Calculated properties

Calculations on the (123) surface of Y3Ni2Ga9 [Immm] with r²SCAN (remark: on (123), next to Ga and Y, at a higher saddle than the lowest, with the bond at 1.11 Å) yield a transition-state energy for splitting H2 in r2SCAN of 0.06 eV.

With r²SCAN, we obtain for the (112) face of BaAgTl<sub>3</sub> intermetallic [I4mm, #107] (remark: on the Tl side of (112), next to Ba and Tl, at a higher saddle than the lowest, with the bond at 0.82 Å) a transition-state energy for splitting H2 in r2SCAN of 0.80 eV.